Computed values

r2SCAN+rVV10//rev-vdW-DF2 predicts that the reaction cyclo[CH2CH2CH2CHCHCH]* → chd* + H* on Co(0001) (chd: 1,3-cyclohexadiene) (remark: not checked against measurements) has a reaction energy (each species adsorbed separately) of -0.25 eV.
scalar-relativistic r2SCAN predicts that a free pair of neutral tellurium and gold atoms (different orbitals for different spins, lowest state found) has a net number of unpaired spins (0.4 Å apart) of 1, a net number of unpaired spins (0.45 Å apart) of 1, a net number of unpaired spins (0.5 Å apart) of 1, a net number of unpaired spins (0.6 Å apart) of 3, a net number of unpaired spins (0.7 Å apart) of 1 and a net number of unpaired spins (0.8 Å apart) of 1.
DD-RSH-CAM gives the Ag interstitial in cubic Y<sub>2</sub>O<sub>3</sub> (remark: a lower state may be missing; the carriers may be the host's own; less sure for a partly filled d or f shell; the host's gap may be too wide; this method missed its lab check) a transition level above valence band (+2/+1) of 1.69 eV and a transition level below conduction band (+2/+1) of 5.39 eV.
rev-vdW-DF2 on r2SCAN+rVV10 geometries predicts that V/1H-MoSe<sub>2</sub> free-standing monolayer with one Se2 double vacancy, both Se atoms of a column removed (one V atom) (remark: the same calculation in r2SCAN+rVV10 missed its lab check) has a binding energy (at its deepest site, against the free atom, positive if bound) of 4.13 eV, an energy relative to the free atom (at the transition state for passing through) of -2.77 eV, an energy relative to an adatom on the pristine sheet (at its deepest site) of -1.97 eV and an energy relative to an adatom on the pristine sheet (at the transition state for passing through) of -0.61 eV.
DD-r2SCAN gives S on O's site in β-Ga2O3 in C2/m (in its lowest form at each charge) (remark: not checked against measurements) a lowest principal value of the elastic dipole (positive if it expands the crystal) (charge +2, Fermi level at the valence band top) of 3.6 eV, a middle principal value of the elastic dipole (positive if it expands the crystal) (charge +2, Fermi level at the valence band top) of 16.9 eV and a highest principal value of the elastic dipole (positive if it expands the crystal) (charge +2, Fermi level at the valence band top) of 22.3 eV.
r2SCAN + SOC + Boltzmann transport with a constant mean free path gives Pd<sub>2</sub>Tl in Pnma (r²SCAN geometry, b < a < c setting) (remark: the same calculation in r2SCAN missed its lab check; so anisotropic that a polycrystal's value can lie far from the mean) an ordinary weak-field Hall coefficient at 295 K (negative if electron-like) (field along a) of 1.34 ×10⁻¹⁰ m³/C, an ordinary weak-field Hall coefficient at 295 K (negative if electron-like) (field along b) of -0.847 ×10⁻¹⁰ m³/C, an ordinary weak-field Hall coefficient at 295 K (negative if electron-like) (field along c) of 4.92 ×10⁻¹⁰ m³/C and an ordinary weak-field Hall coefficient at 295 K (negative if electron-like) (averaged over directions) of 1.81 ×10⁻¹⁰ m³/C.
DFT (r2SCAN) predicts that an O atom (bonded to 3 In and 1 Ga; 3.48 Å from the defect) at interstitial H (charge -1; as a hydroxyl; nearest metals Zn at 2.2 Å, In at 2.5 Å, In at 2.7 Å, Ga at 3.3 Å and Ga at 3.3 Å) in amorphous oxide with a metal composition of In:Ga:Zn = 3:1:2 (remark: not checked against measurements; a learned potential made the glass; the structure isn't a minimum in HSE06; it may ionize in a larger cell; metals trap two of the electrons, and in HSE06 such forms are almost never as stable as charge +1; includes a lasting rearrangement of the glass; without the cell's charged background, about 0.2 eV higher per unit of positive charge; with the core hole its sign may differ) has an initial-state O 1s binding-energy shift (relative to its element's mean in the defect-free film) of 0.55 eV and an initial-state O 1s binding-energy shift (relative to the same atom without the defect) of 0.30 eV.
rev-vdW-DF2//r2SCAN+rVV10 gives the reaction SiHCl3(g) → SiCl3* + H* (dissociative adsorption) at the two atoms of one dimer (bare Ge and bare Ge) on clean Si(001)-2x1 (2.36 nm² slab cell) (remark: r2SCAN+rVV10 missed its lab check on barriers) an activation barrier (from the adsorbed state) of 0.65 eV, a transition-state energy (relative to the separated reactants) of 0.20 eV, a reverse barrier of 1.77 eV and an overall barrier (largest rise from any state to a later one) of 0.65 eV.